Simulation summary

orthorhombic Ca3Ta2O8 (No. 64)
functional: r²SCAN
remark: without LO-TO splitting
highest zone-center phonon frequency: 868 cm⁻¹

tetragonal K2MgB4N4H20 (No. 88)
functional: r²SCAN
remark: has imaginary modes; without LO-TO splitting
highest zone-center phonon frequency: 3498 cm⁻¹

Ca2Zr7O16 (R-3)
functional: r²SCAN
remark: without LO-TO splitting
highest zone-center phonon frequency: 785 cm⁻¹

tetragonal Ag4HfF10 (No. 87)
functional: r²SCAN
remark: has imaginary modes; without LO-TO splitting
highest zone-center phonon frequency: 526 cm⁻¹